DFT results

Formula	Space group	System	Method	Remark	Result
amorphous Ga-Zn-O with Ga:Zn = 2:1	-	Ga atom (bonded to 4 O; 4.00 Å from the defect) at an O vacancy (charge 0; the missing O was bonded to 2 Ga and 2 Zn; nearest metals Zn at 2.1 Å, Ga at 2.2 Å, Ga at 2.2 Å, Zn at 2.3 Å and Ga at 3.5 Å)	DFT-r2SCAN	such values missed their lab check; a learned potential made the glass; the sign means little, as η is near 1	⁷¹Ga C_Q 18.1 MHz; η$_{Q}$ 0.97
AlF$_{3}$	-	F PKA, α-AlF$_{3}$ (PKA with 2 bonded Al), 176 atoms, 0 K, recoil ~3° off [-1010], angle to closest bond 78°, closest approach of the path 0.2 Å to the F atom 3.4 Å ahead	r2SCAN molecular dynamics	not checked against measurements; from the kinematics of one head-on collision with a free atom	threshold H ion energy for any lasting displacement damage 103 eV; threshold He ion energy for any lasting displacement damage 34.3 eV; threshold B ion energy for any lasting displacement damage 21.3 eV; threshold F ion energy for any lasting displacement damage 19.7 eV; threshold Ar ion energy for any lasting displacement damage 22.5 eV; threshold As ion energy for any lasting displacement damage 30.5 eV
β-Si$_{3}$N$_{4}$(0001) terminated with 6.0 NH$_{2}$/nm² and 6.0 NH/nm²	-	etch step (*N)2SiF2 + HCl(g) → (*N)SiClF2 + *NH (HCl breaking the Si-N back bond; once the site has reacted with 1 HF; the site also has a dative bond to *NH2), 1.50 nm² slab cell	r2SCAN+rVV10	-	difference in zero-point energy between the transition state and the adsorbed state (TS minus adsorbed) -0.11 eV; ZPE correction to E$_{TS}$ (referenced to separated reactants) 0.03 eV; ΔZPE of reaction (separated reactants → product) 0.13 eV
TaKO$_{3}$	Pm-3m	cubic perovskite, uniaxial tensile stress along [110], all other stress components zero	DFT-r2SCAN	run without spin, though a magnetic state lies lower at the highest stress; on a k-mesh that may miss the band edges; past the first instability in r2SCAN	calculated band gap at 30% tensile strain 0.17 eV; calculated band gap at 32.5% tensile strain 0.00 eV; calculated band gap at 35% tensile strain 0.00 eV; calculated band gap at 37.5% tensile strain 0.00 eV; calculated band gap at 40% tensile strain 0.00 eV; calculated band gap at 42.5% tensile strain 0.00 eV
monoclinic ZrO2	P21/c	Ge on Zr's site next to Ti on Zr's site, charge -2	DFT-r2SCAN	-	QTAIM charge of a single O atom 0.6 Å away from the defect centre -1.20 e; O Bader charge averaged over 2 atoms located 2.3 Å from the center of the defect -1.33 e; QTAIM charge of a single O atom 2.5 Å away from the defect centre -1.31 e; QTAIM charge of a single O atom 2.8 Å away from the defect centre -1.25 e; Bader charge of one O atom 2.9 Å from the defect center (lower value of the 2 types at that distance) -1.34 e; partial charge q from Bader analysis of one O atom 2.9 Å away from the defect center, the higher in signed value of 2 types there -1.26 e
clean Si(001)-2×1, strained by +1.5% in its plane	-	neutral C atom on Si's site, A$_{cell}$ = 2.44 nm²	r2SCAN+rVV10	-	change in the cell's outward dipole (with C in the second atomic layer, from the slab with C in the ninth atomic layer) 0.02 e Å
amorphous Ga-Zn oxide (Ga:Zn = 5:1)	-	Ga atom (bonded to 4 O at 1.83 to 1.90 Å), defect-free, quenched sample 4	r2SCAN with semicore states	such values missed their lab check; a learned potential made the glass	⁷¹Ga C_Q 29.0 MHz
clean anatase TiO$_{2}$(101) surface	-	ordered monolayer of the carboxylic acid C9H18O2 (R-COOH → RCOO* + H*, R = octyl, H* on a surface anion), 5.17 molecules/nm², 2 per cell	optB88-vdW on rev-vdW-DF2 geometries	this kind of calculation missed its lab check; such changes were mostly too negative	work function shift ΔΦ on coating (vacuum-level step, excluding band bending) -0.83 eV